Computed values

rev-vdW-DF2 predicts that Cu3 cluster on H-terminated Si(111) (one H per top Si atom) (lowest-lying isomer found, unreacted with the support) (remark: the same calculation in r2SCAN+rVV10 missed its lab check; rests on an intact structure that is metastable against reacting with the surface) has an energy per atom relative to the bulk metal of 1.64 eV and a binding energy per atom against free atoms (positive if bound) of 1.96 eV. r2SCAN-D4//ωB97X-D3(BJ) gives the gas-phase dissociative electron attachment e⁻ + MoCp(OMe) → Mo(OMe) + Cp⁻ (remark: not checked against measurements) a thermochemical threshold energy at 0 K of 2.18 eV. scalar-relativistic CCSD(T) predicts that the isolated neutral Au–Bi diatomic system (pair energy minus the sum of the isolated-atom energies, lowest state found) (remark: not checked against measurements; lacks spin-orbit coupling, which matters here) has an interaction energy (1.2 Å apart) of 173.7 eV, an interaction energy (1.3 Å apart) of 113.3 eV, an interaction energy (1.4 Å apart) of 73.07 eV, an interaction energy (1.5 Å apart) of 46.52 eV, an interaction energy (1.6 Å apart) of 29.20 eV and an interaction energy (1.8 Å apart) of 10.45 eV. B2GP-PLYP-D3(BJ)//ωB97X-D3(BJ) gives the gas-phase DEA reaction C2H5F + e⁻ → C2H5 + F⁻ (parent molecule: fluoroethane) (remark: not checked against measurements) a thermochemical threshold energy at 0 K of 1.37 eV. HSE06 ΔSCF on r2SCAN geometries predicts that an O atom (neighbours Ga at 1.89 Å (which has 4 O), Ga at 1.92 Å (4 O), In at 2.25 Å (5 O), In at 2.53 Å (5 O); 2.51 Å from the defect) at an O vacancy (charge +2; the missing O was bonded to 1 In and 3 Ga; nearest metals In at 2.0 Å, Ga at 2.2 Å, Ga at 2.4 Å, Ga at 2.8 Å and Ga at 3.3 Å) in a-InGaO (In:Ga = 1:5) (remark: not checked against measurements; a learned potential made the glass; includes a lasting rearrangement of the glass; without the cell's charged background, about 0.2 eV higher per unit of positive charge) has a core-level O 1s binding-energy shift (relative to its element's mean in the defect-free film) of 0.73 eV. LAK on r2SCAN geometries gives an O atom (bonded to 3 In and 1 Zn; 3.16 Å from the defect) at interstitial H (charge -1; as a hydroxyl; nearest metals In at 2.6 Å, In at 2.7 Å, Zn at 2.8 Å, Ga at 2.8 Å and Zn at 3.2 Å) in amorphous In-Ga-Zn oxide (In:Ga:Zn = 2:1:1) (remark: such values missed their lab check; a learned potential made the glass; it may ionize in a larger cell; metals trap two of the electrons, and in HSE06 such forms are almost never as stable as charge +1) a quadrupole coupling C_Q of ¹⁷O of -1.22 MHz. TASK on r2SCAN geometries gives Be-substituted GaAs (F-43m, Ga-site dopant fraction 6.25%, dopant concentration 1.4×10²¹ cm⁻³) (periodically repeated neutral dopants, lattice constants fixed at the undoped r2SCAN values, no SOC) (remark: not checked against measurements) a number of free holes per dopant of 1. PBEsol on r2SCAN geometries predicts that an extra La atom in hydrogenated amorphous silicon carbide (SiC:H) with 42% H (charge 0, mean over cells' lowest sites) (remark: not checked against measurements; the glass is a bond-switching model; charge or spin leaves the guest in some cells; the glass settled further in some cells) has a solution energy (against bulk La) of 1.05 eV and a solution energy (against a free La atom) of -3.69 eV. HSE06 gives a complex of an O interstitial and antisite Ga on the Zn sublattice in monoclinic InGaZnO4 (IGZO) in P2/m, monoclinic (Ga and Zn ordered in rows, charge 0, spin 1/2, about C1 symmetry, nucleus: Ga with 5 O at 1.81 to 2.18 Å, 1.81 Å from the atom with the most spin) (remark: this charge is never the stable one) a quadrupole coupling eQVzz/h of ⁶⁹Ga of -41.8 MHz, a field-gradient asymmetry η of 0.45, a net spin on the atom (in its Voronoi cell) of -0.007 electrons, a net s spin on the atom (in its PAW sphere) of -0.004 electrons, a net p spin on the atom (in its PAW sphere) of -0.007 electrons and a net d spin on the atom (in its PAW sphere) of 0.001 electrons. HSE06-D3(BJ)//r2SCAN+rVV10 predicts that the reaction [C4H9O3P]H* + MoF6 → [C4H9O3P]MoF5* + HF at a full inhibitor layer of butylphosphonic acid (bound by BuPO3H2 + OH* → PC4H10O3* + H2O; 3.4 per nm²) on amorphous SiO2 film surface with an areal OH density of 4.1/nm² (1.45 nm² of surface per supercell) (remark: not checked against measurements; from a constrained structure, not a true saddle; one patch of a glass that a learned potential made; the products lie above the transition state; the slab has a lower form; the top may be a constrained point on the way into the layer) has a transition-state energy (relative to the separated reactants) of 0.24 eV. LAK on r2SCAN geometries predicts that an O atom (of a hydroxyl; neighbours Zn at 1.93 Å (which has 4 O), Zn at 1.98 Å (4 O); H at 0.980 Å; 0.98 Å from the defect) at interstitial H (charge -1; as a hydroxyl; nearest metals Zn at 2.4 Å, Zn at 2.5 Å, Zn at 2.6 Å, Ga at 2.6 Å and Zn at 3.0 Å) in amorphous phase of In-Ga-Zn-O with 1:3:6 cation stoichiometry (remark: such values missed their lab check; a learned potential made the glass; metals trap two of the electrons, and in HSE06 such forms are almost never as stable as charge +1; includes a lasting rearrangement of the glass) has a quadrupole coupling C_Q of ¹⁷O of 5.76 MHz and a field-gradient asymmetry η of 0.81. transition-state theory on rev-vdW-DF2//r2SCAN+rVV10 gives the reaction MoCl5 → MoCl4* + Cl* at a full inhibitor layer of pivalic acid (bound by tBuCOOH + OH* → C5H9O2* + H2O; 3.6 per nm²) on amorphous Al2O3 film surface with an areal OH density of 7.2/nm² (surface cell area 1.11 nm², p = 10 Pa) (remark: not checked against measurements; from a constrained structure, not a true saddle; one patch of a glass that a learned potential made; the final products' energy is unknown; the slab has a lower form; with estimated vibrations) a log10 of the net rate per site in s⁻¹, ignoring competing reactions (250 °C) of -35.8, a log10 of the net rate per site in s⁻¹, ignoring competing reactions (400 °C) of -28.4 and a log10 of the net rate per site in s⁻¹, ignoring competing reactions (550 °C) of -23.6. ωB97X-D3(BJ) predicts that gaseous RhCp(PMe3)⁺ (doublet, cation of: (cyclopentadienyl)(trimethylphosphine)rhodium) has a shortest Rh-C distance (center to ligand) of 2.127 Å, a longest Rh-C distance (center to ligand) of 2.261 Å, a Rh-P distance of 2.290 Å and a Cp-Rh-P angle of 131 degrees. DD-PBE0 on r2SCAN+rVV10 geometries gives rutile TiO2 with 2 Ga for Ti and 1 O vacancy in 8 formula units (lowest arrangement found, (110) film clamped to the lattice of SnO2, space group P1) (remark: not checked against measurements; for one orientation of the dopants) a calculated band gap of 3.86 eV. r2SCAN + transition-state theory with a kT/h prefactor predicts that a near-interface As dangling bond back-bonded to one Al, one Ga and one In in Al2O3/As-terminated In0.5Ga0.5As(001) (1.1 Å into the In0.5Ga0.5As from interface 1, the upper As-terminated (001) face of In0.5Ga0.5As against Al2O3, total charge +1, reaction: As-H + H in a bond of the channel → bare As + H2) (remark: one path at one site in one model; the bonds that change differ from those named; not checked against measurements) has a log10 of the zero-point-corrected forward rate per second (at 125 °C) of -2.0, a log10 of the zero-point-corrected forward rate per second (at 400 °C) of 4.3, a log10 of the zero-point-corrected reverse rate per second (at 125 °C) of 1.3 and a log10 of the zero-point-corrected reverse rate per second (at 400 °C) of 6.3. non-spin-polarized r2SCAN+rVV10//rev-vdW-DF2 gives the reaction TaBr5* → TaBr4* + Br* on TaSi2(10-12) (remark: the same calculation in rev-vdW-DF2 missed its lab check; these minima needn't be the lowest) a forward barrier from the local minimum just before the transition state of 0.017 eV and a reverse barrier from the local minimum just after the transition state of 0.138 eV. ωB97M-V//ωB97X-D3(BJ) gives the product complex of the gas-phase ligand exchange Ta(CH3)3Cl2 + BH3 → TaH(CH3)2Cl2 + BH2CH3 (singlet) (remark: not checked against measurements) an enthalpy at 298 K relative to the separated reactants of -146.6 kJ/mol. r²SCAN predicts that a suspended (100)-oriented film, 0.52 nm in thickness, of tetragonal NbAs (niobium arsenide) in I4_1md, tetragonal (thickness 3 ML, temperature 300 K, current direction [001]) (remark: not checked against measurements; magnetic here, unlike the bulk, perhaps spuriously) has a ballistic conductance per width (Fermi level shifted by -0.2 eV) of 1.48 G₀/nm, a ballistic conductance per width (Fermi level shifted by -0.1 eV) of 1.54 G₀/nm, a ballistic conductance per width (Fermi level shifted by +0.1 eV) of 1.15 G₀/nm and a ballistic conductance per width (Fermi level shifted by +0.2 eV) of 1.48 G₀/nm. r2SCAN ΔSCF on r2SCAN+rVV10 geometries gives a Cl atom (in Cl4Ta; bonded to Ta) of the adsorbed product of the step TaCl5 → TaCl4* + Cl* on bare Ir(111) surface (coverage 0.98 × 10¹⁴ cm⁻²) (remark: its lab check passed, but had no case like this; the product may have lower forms) a core-level Cl 2p3/2 binding energy (from the Fermi level, calibrated to one measured line) of 198.47 eV. rev-vdW-DF2 predicts that the splitting of surface-bound Si2H6 into adsorbed SiH3SiH2 and one hydrogen adatom on the silicon-terminated (111) face of C54-structure TiSi2 precovered with 8.8 extra silicon atoms per square nanometer (slab area 1.36 × 10⁻¹⁴ cm² per cell) has a Si-H distance in the transition state (breaking bond) of 1.79 Å, a magnitude of the transition state's imaginary frequency (rigid slab) of 378 cm-1, a net Bader charge on the adsorbate in the transition state of -0.24 e and a zero-point correction to the forward barrier of -0.09 eV. LDA + Landauer transport predicts that grain-boundary Co in fcc Cu (Σ13 symmetric tilt, plane (431), axis [-111]) (substitutional solute on the Cu site, 3.07 atoms nm⁻²) (remark: the same calculation in r2SCAN missed its lab check on pure metals' clean boundaries; the functionals differ widely on the added resistance; what a magnetic solute adds depends strongly on the functional; may not be converged) has a specific resistance of one spin channel alone (spin up) of 0.369 fΩ m² and a specific resistance of one spin channel alone (spin down) of 1.73 fΩ m². HSE06 on r2SCAN+rVV10 geometries predicts that wurtzite Al0.67Sc0.33N with Mg on 12.5% of the cation sites and compensating vacancies on 4.17% of the N sites (stress-free, one Al26Sc16Mg6N46 SQS, homogeneous ferroelectric reversal along the path through the layered-hexagonal nonpolar reference) (remark: not checked against measurements; probably an upper bound) has a switching barrier of 24.0 meV per formula unit. HSE06 gives a Ti-on-Zr substitution in m-zirconia (lowest-energy configuration for each charge state) (remark: the supercell may bias an open shell's anisotropy; not checked against measurements) a lowest principal value of the elastic dipole (positive if it expands the crystal) (charge -2, Fermi level at the valence band top) of -2.7 eV, a middle principal value of the elastic dipole (positive if it expands the crystal) (charge -2, Fermi level at the valence band top) of 0.6 eV and a highest principal value of the elastic dipole (positive if it expands the crystal) (charge -2, Fermi level at the valence band top) of 8.2 eV. harmonic transition-state theory on r2SCAN+rVV10//rev-vdW-DF2 predicts that the reaction Cu(P(CH3)3)(acac)* → Cu(acac)* + P(CH3)3* on Al-terminated θ-CuAl2(001) (acac: acetylacetonate) (remark: the same calculation in rev-vdW-DF2 missed its lab check on barriers; the surface itself rearranges; the barrier may be far too high, as the path may not begin at the reactant's lowest pose) has a log10 of the backward rate constant in s⁻¹ (300 °C, per site at unit coverages) of 6.3. ωB97X-D3(BJ) gives gaseous B(NCO)3⁺ (doublet, cation of: tris(isocyanato)borane) a Hirshfeld charge on the B atom of 0.39 e, a least positive Hirshfeld charge on one isocyanato ligand of 0.06 e, a most positive Hirshfeld charge on one isocyanato ligand of 0.30 e, a Hirshfeld spin population on the B atom of 0.01, a lowest Hirshfeld spin population on one isocyanato ligand of 0.01 and a highest Hirshfeld spin population on one isocyanato ligand of 0.54. r2SCAN+rVV10 gives wurtzite AlN with Zr on 12.5% of the cation sites and compensating vacancies on 4.17% of the cation sites (stress-free, one quasi-random Al40Zr6N48 cell, single domain) (remark: not checked against measurements) a piezoelectric constant e33 of 2.32 C/m², a piezoelectric constant e31 of -0.57 C/m², a piezoelectric constant e15 of -0.26 C/m² and a piezoelectric constant e31,f of a clamped film of -1.53 C/m². transition-state theory on rev-vdW-DF2//r2SCAN+rVV10 predicts that 3-hexyne adsorbed on β-Si3N4(0001) with 6.0 OH and 6.0 NH per nm² (1.50 nm² cell) (remark: not checked against measurements; the slab has a lower form) has a Arrhenius activation energy of molecular desorption (250 °C) of 0.46 eV, a log10 of the rate constant of molecular desorption in s⁻¹ (150 °C) of 11.4 and a log10 of the rate constant of molecular desorption in s⁻¹ (250 °C) of 12.5. HSE06 on r2SCAN geometries gives an O atom (bonded to 2 In and 1 Ga; 3.88 Å from the defect) at interstitial H (charge -1; as a hydroxyl; nearest metals Ga at 2.4 Å, Ga at 2.4 Å, Ga at 2.5 Å, In at 2.7 Å and In at 2.9 Å) in amorphous phase of In-Ga-Zn-O with 1:4:1 cation stoichiometry (remark: such values missed their lab check; a learned potential made the glass; metals trap two of the electrons, and in HSE06 such forms are almost never as stable as charge +1; includes a lasting rearrangement of the glass; the sign means little, as η is near 1) a quadrupole coupling C_Q of ¹⁷O of -5.47 MHz. HISS gives interstitial hydrogen in amorphous indium gallium zinc oxide (In:Ga:Zn = 5:1:3) (remark: a learned potential made the glass; not checked against measurements) a standard deviation over sites of the lowest single-hop barrier (charge +1, the proton moves to another O) of 0.27 eV. r²SCAN predicts that an H atom (neighbours Ga at 1.59 Å (which has 3 O), Ga at 1.86 Å (3 O); nearest O at 2.35 and 2.47 Å) at an O vacancy holding one H (charge 0; as H on metal; the missing O was bonded to 3 Ga; nearest metals Ga at 1.8 Å, Ga at 1.9 Å, Ga at 2.3 Å, Ga at 2.9 Å and Ga at 3.3 Å) in a-GaZnO (Ga:Zn = 5:1) (remark: a learned potential made the glass; this form is never the stable one in HSE06) has a net s spin on the atom (in its PAW sphere) of 0.000 electrons. r2SCAN-D4//ωB97X-D3(BJ) gives the gas-phase reaction HfCpCl3 + Si(OH)(OSiH3)3 → Hf(OSi(OSiH3)3)CpCl2 + HCl (second reactant: a molecular model of a lone silanol; surface modeled: silica) (remark: not checked against measurements; the saddle lies below the separated products) an activation enthalpy at 298 K (from separated reactants, singlet path) of -11.7 kJ/mol. r2SCAN with spin–orbit coupling predicts that cubic LiPdIn2 in Fm-3m, cubic (crystal structure from r2SCAN) has a product ρλ of resistivity and mean free path (constant mean free path) of 12.3 ×10⁻¹⁶ Ω m².